{"formula": "MgAg2GeTe4", "sg": "I-4, #82", "xc": "DFT-r2SCAN", "density [g/cm³]": 5.35, "energy above competing phases [meV/atom]": 4, "cohesive energy [eV/atom]": 2.88}
{"formula": "Ga6W11Te5Se6S17", "sg": "P3", "xc": "r2SCAN+rVV10", "density [g/cm³]": 7.04, "energy above competing phases [meV/atom]": 59, "cohesive energy [eV/atom]": 4.92}
{"formula": "Zn3Ge2Te5", "sg": "R3m, #160", "xc": "r2SCAN+rVV10", "formation energy [eV per atom]": -0.31}
{"formula": "NbPo3", "sg": "Cmcm", "xc": "r2SCAN+rVV10", "density [g/cm³]": 10.16, "energy above competing phases [meV/atom]": 8, "cohesive energy [eV/atom]": 3.73, "states at Fermi level [per eV per atom]": 0.53}